Calculated properties

According to r²SCAN+U, FeScW2O8 [P-1] has a net magnetic moment μ of 0.0 Bohr magnetons per atom.
According to r2SCAN, ScCu3Ga2 [P63/mmc] has a mass density of 7.20 g/cc, an energy above the lowest-energy combination of other phases of 35 meV/atom, a cohesion energy of 3.88 eV atom⁻¹ and a density of states at the Fermi level of 0.30 per eV per atom.
According to r²SCAN+rVV10, CrCl₂F [C2/m, no. 12] has an atomic volume of 20 A^3/atom.
At the r2SCAN level, a Ca₂P₂Se₆(011) slab [P2₁/c, no. 14] shows a surface energy of 0.2 J m-2.
At the r2SCAN level, Ni₉TaSb₂ [P4/mmm, no. 123] (remark: the magnetic order is undecided) shows a net magnetic moment μ of 0.0 Bohr magnetons per atom.
At the diffusion Monte Carlo on cohesion (with LDA's fixed nodes) level, AlCa₃Sb₃ [Pnma, no. 62] shows a cohesive energy E_coh from diffusion quantum Monte Carlo of 3.36 eV atom⁻¹.
According to r2SCAN, the (301) surface of Ti4Ni4Si7 [I4/mmm] (no spin) has a surface energy of 2.0 J m-2.
At the r²SCAN+rVV10 level, SnNa₂As₂S₆ [P3̄, no. 147] shows a bulk modulus B_0 of 38 GPa.
According to r2SCAN, Sn₃PdSr [I4mm, no. 107] has a shear modulus of 20 GPa and a Young's modulus of elasticity of 53.7 GPa.
According to r2SCAN, a CdMgGe₂P₄(110) slab [I4̄, no. 82] has a surface energy of 0.8 J m-2.
At the HSE06 level, InP₃O₉ [Cc, no. 9] shows a calculated bandgap energy of 6.7 eV. Experimentally, InP3O9 (phase not stated) has a band gap of 5.6 eV.
According to r²SCAN+rVV10, a Zn₂HgTe₂S(010) slab [Cmc2₁, no. 36] has a surface energy of 0.3 J m-2.